Simulation summary

- theta-Al₂O₃, H interstitial (Hᵢ), q = -1, point group Cs: r2SCAN interatomic distance d_H–Al from the defect H, averaged over 2 adjacent Al atoms 1.613 Å, total spin magnetic moment 0 Bohr magnetons
- the transition state for diffusion of H into the Si/Ti-terminated C54-TiSi2(131) surface, axes a < b < c, the most weakly bound atom of an adsorbed layer of 9.5 H atoms/nm² (7 per cell), with the others left on the surface, between its most stable site on the surface and that up to 2.15 Å deep: rev-vdW-DF2 largest atomic displacement in the host lattice caused by all the cell's hydrogen atoms together 0.73 Å, substrate deformation energy per supercell caused by all its H atoms 1.13 eV
- 4H-SiC (P63mc), vanadium (V, which isn't a vacancy) on Si's site next to interstitial C, 4H polytype, charge +1, spin 1, on the quasi-cubic site of Si, about C3v symmetry, nucleus: C with 3 Si at 1.85 to 1.86 Å and 1 V at 1.97 Å, 1.97 Å from the atom with the most spin, mean of 3 alike: HSE06 (remark: the ground state is unsure) smallest-magnitude principal value of the ¹³C hyperfine tensor 4.57 MHz, intermediate-magnitude principal value of the ¹³C hyperfine tensor -6.00 MHz, principal ¹³C hyperfine coupling constant of largest magnitude -7.56 MHz, part of the ¹³C hyperfine constant a_iso due to core-electron spin polarization -3.17 MHz
- SrTiO₃ (amorphous), reaction Ti-O + HCl → Ti-Cl + H-O of one molecule with one Ti-O bond, minimum encountered when sampling such bonds: rev-vdW-DF2 on r2SCAN+rVV10 geometries (remark: the same calculation in r2SCAN+rVV10 missed its lab check on reaction energies; a learned potential made the glass; the search is unsure in glasses with a metal; the attacked bond doesn't fully break; includes a lasting rearrangement of the glass) energy of reaction from the separated gas molecule and glass, negative when energetically favored -1.23 eV
- freestanding Hf₀.₅Zr₀.₅O₂ membrane with (111) faces and 6 cation layers, derived from the polar oIII polymorph (Pca2_1), polar axis c, Hf and Zr in alternate planes, with 1 × (OH⁻ added on the positive face and H⁺ added on the negative face), doped with 1 Si for Hf per 45 Å² cell, dopants in the outermost cation layer at the polarization's positive face: r2SCAN+rVV10 (remark: not checked against measurements) mean doping-induced bond-vector change in cation layer 1 from the positive polar face 0.71 Å, mean doping-induced bond-vector change in cation layer 2 from the positive polar face 0.19 Å, mean doping-induced bond-vector change in cation layer 3 from the positive polar face 0.06 Å, mean doping-induced bond-vector change in cation layer 4 from the positive polar face 0.02 Å, mean doping-induced bond-vector change in cation layer 5 from the positive polar face 0.01 Å, mean doping-induced bond-vector change in cation layer 6 from the positive polar face 0.00 Å
- amorphous In-Ga-Zn oxide (In:Ga:Zn = 5:1:6), Ga atom (with a share of the trapped electrons; neighbours O at 1.86, 1.92 and 2.08 Å; nearest metal Zn at 2.40 Å; 2.67 Å from the defect) at an O vacancy holding one H (charge -1; as H on metal; the missing O was bonded to 3 In and 1 Ga; nearest metals In at 2.2 Å, In at 2.6 Å, Ga at 2.7 Å, In at 2.8 Å and In at 3.3 Å): HSE06 on r2SCAN geometries (remark: such values missed their lab check; a learned potential made the glass; it may ionize in a larger cell; metals trap two of the electrons, and in HSE06 such forms are almost never as stable as charge +1) ⁷¹Ga quadrupolar coupling constant C_Q 26.1 MHz, EFG tensor asymmetry 0.26
- a-SiO₂ (4.1 OH/nm²), band of the symmetric N-C stretch of CH3 bonded to N (one mode per cell) at the reacting site after the step O-H* + SiMe3(NMe2) → O-SiMe2(NMe2)* + CH4, cell area 1.5 nm²: PBEsol (remark: not checked against measurements; one small patch, and a learned potential made the glass; the product may have lower forms; rough, from few k-points) integrated IR absorption intensity per cell, summed over both in-plane polarisations 340 km/mol
- cyclohexa-1,3-diene on Mo(110) bearing 3.6 preadsorbed N(CH₃)₂ per square nanometre, 1.12 nm² cell, chd: 1,3-cyclohexadiene: optB88-vdW//rev-vdW-DF2 (remark: the same calculation in rev-vdW-DF2 missed its lab check on clean surfaces; the layer rearranges into a higher form than its reference, and a lower one may exist) energy of adsorption (negative = exothermic) -1.09 eV, change in adsorption energy relative to the clean surface (positive = weaker binding) 1.36 eV
- wurtzite GaN, Al–vacancy complex (Al_Ga–Va_Ga), total magnetic moment 1 μB for q = -2 and 0 μB for q = -3: DD-r2SCAN + one-dimensional multiphonon theory with HSE06 coupling (remark: such values missed their lab check badly, and real capture can be far faster) electron-capture cross section of the -2 charge state at 300 K, direct multiphonon process 6.9e-21 cm²
- interstitial oxygen near the interface between amorphous Al₂O₃ and the underlying amorphous In₃GaZn₂O₈, z = 1.5 Å into a-Al₂O₃ (z = 0 at interface 2), nearest bonded atoms 2 O at q = +2, 2 Al and 1 Ga at q = -2: HSE06 (remark: one site in one model; its depth differs with its charge; this method missed its lab check; includes rebonding) vertical charge transition level above the VBM of amorphous In₃GaZn₂O₈ (charge +1 → 0) 2.85 eV, Franck-Condon relaxation energy in charge state 0 after the vertical transition from +1 1.98 eV, ΔQ = (Σ mi ΔR_i²)^½ between charge states +1 and 0 19.0 amu^½ Å
- amorphous In-Ga-Zn oxide (In:Ga:Zn = 3:2:1), O atom (bonded to 2 In, 1 Ga and 1 Zn; 3.66 Å from the defect) at an O vacancy with two H 2.1 and 4.1 Å away (charge +2; as one H on metal and a hydroxyl; the missing O was bonded to 1 In and 2 Ga; the metals nearest to the vacant site are Ga at 2.4 Å, In at 2.5 Å, Ga at 2.6 Å, In at 3.2 Å and In at 3.3 Å): LAK on r2SCAN geometries (remark: such values missed their lab check; a learned potential made the glass) ¹⁷O quadrupole coupling C_Q (eQV_zz/h) 2.73 MHz
- substrate-free ZrO₂ film 6 cation layers thick, cut parallel to the (1̄11) plane of the monoclinic P21/c crystal, bare surfaces, 1 Ce at Zr sites per 44 Å² cell, dopants in the central layers, away from both surfaces: r2SCAN+rVV10 (remark: not checked against measurements; the k-mesh can miss a band edge) IE (higher-E_vac face) 6.83 eV, IE (lower-E_vac face) 6.77 eV, electron affinity (EA) at the higher-vacuum-level face 4.91 eV, electron affinity (E_vac − EC), lower-E_vac surface 4.85 eV, computed band gap Eg (counting any surface states) 1.92 eV